DFT results

compound & symmetry & method & energy separation between the two highest valence bands [eV] \\
\hline
AgBaBr$_3$ & C2/m & r²SCAN+rVV10 & 0.20 \\
CaAlIO6 & P-31c & r2SCAN meta-GGA & 0.00 \\